Simulation summary

| formula | space group | case | functional | volume per atom [Å³/atom] |
|---|---|---|---|---|
| tetragonal CoPdCu2N | P4/mmm | (001)-plane biaxial strain: -3% | PET-OMat-S (machine-learned potential) | 11.1 |